Simulation summary

Within GGA-PBEsol, tetragonal LaCu2P2 [I4/mmm, #139] is found to have a resistivity–mean free path product in the basal plane of 23.47 10⁻¹⁶ Ω m², a c-axis resistivity–mean free path product of 10.25 10⁻¹⁶ Ω m², a Poisson's ratio from the Hill-averaged bulk and shear moduli of 0.297, a longitudinal wave velocity of the polycrystalline aggregate of 5.198 km/s, a shear sound speed (polycrystalline) of 2.794 km/s and a θD from the mean sound velocity of 366.0 K.